formula	space group	theory	mean atomic volume [Å^3/atom]
Zr8N9	P-31m, No. 162	r²SCAN	12.6
Cs2SeO3	P-3m1	r²SCAN	25.1
Mo2BC	Cmcm	GGA-PBEsol	10.2
NaLa2BiSeS	P3m1	rev-vdW-DF2	29.7